DFT results

| crystal | symmetry | case | functional | theoretical max. energy gap near E$_{F}$ [eV] | theoretical energy gap between occupied and unoccupied states [eV] | observed |
|---|---|---|---|---|---|---|
| GaBNP | Pmn21 | Hg substituting for B, 1 in 8 | MS2 | 0.764 | 0.000 | - |
| BP | I$\bar{4}$m2 | point defect $\mathrm{S_{P}}$, +1.6% (001) epitaxial strain, dopant fraction 1/16 | PBE+D3 | 0.699 | 0.000 | undoped BP (adamantine, F-43m): band gap 2.0 eV (300 K) |